First-principles data

With PBEsol ΔSCF on HSE06 geometries, we obtain for an added P atom (bonded to 3 Si at 2.24 to 2.26 Å; 0.9 Å into the Si from the interface) at a Si dangling bond (backed by three Si, a centre of the Pb family) with P in place of the Si (charge 0; 0.9 Å into the Si from the interface) in a stack of Si4O5N2 on Si(001) (remark: atoms' shifts narrowly missed their lab check; one small model of the interface) a P 2p3/2 peak position in binding energy (zero at the Si VBM, one-point experimental calibration) of 128.71 eV.

Calculations on a P atom (bonded to 3 N, and to Cu of the surface) of intact adsorbed P(NMe2)3 on bare Cu(111) surface (surface coverage 1.14 nm⁻²) with r2SCAN ΔSCF on r2SCAN+rVV10 geometries (remark: its lab check passed, but had no case like this) yield a P 2p3/2 core-level binding energy (CLBE, Fermi-level reference, aligned to one measured peak) of 132.05 eV.

Calculations on a P atom (bonded to 3 H, and to Ge of the surface) of intact adsorbed PH3 on bare Ge(100) in the p(2×2) buckled-dimer reconstruction (surface coverage 0.78 nm⁻²) with HSE06 ΔSCF on r2SCAN+rVV10 geometries (remark: its lab check passed, but had no case like this) yield a P 2p3/2 BE (vs. E_vac of the adsorbate-free surface, one-point calibration to experiment) of 136.56 eV.

With r2SCAN ΔSCF on r2SCAN+rVV10 geometries, we obtain for a surface P atom (bonded to 3 In, and to Al of the adsorbate; 0.1 Å below the adsorbate-free surface's top heavy atom; one of 2 alike) beside the adsorbed product of the step AlMe3 → AlMe2* + Me* on bare, unpassivated (110) InP (surface coverage 0.68 nm⁻²) (remark: its lab check passed, but had no case like this; the product may have lower forms) a P 2p3/2 BE (vs. E_vac of the adsorbate-free surface, one-point calibration to experiment) of 133.29 eV, an E_B(P 2p3/2) − E_B(substrate P 2p3/2) of -0.03 eV, an initial-state contribution to the substrate-referenced phosphorus 2p3/2 binding-energy shift of -0.22 eV and a final-state component of the P 2p3/2 CLS (referenced to the substrate line) of 0.19 eV.